DFT results

When TiO2(B) (C2/m) (+3.6% uniaxial strain along [001]) is calculated with PBE, the electron effective mass is 1.70 electron masses. In experiments on unstrained TiO2 (anatase, I41/amd), the electron mass is 1 m_e (approximate).
We ran PBEsol on tetragonal strontium lanthanum gallate (SrLaGaO₄) (I4mm) (biaxial ε∥ = +0.5%, (110) plane) and found that its volume is 13.2 Å³ per atom.
When hexagonal CoAg (P-6m2) (spins antiparallel between neighbouring (0001) planes) is calculated with PBEsol, the magnetic moment is 0.00 μB per atom.
We ran PBEsol on rhombohedral Hf₂Y (R-3m) (lattice parameters set to Lu₂Y values) and found that its density of states within about 0.2 eV of the Fermi level is 1.268 states/eV per atom and its mean Fermi velocity is 2.510 10⁵ m/s.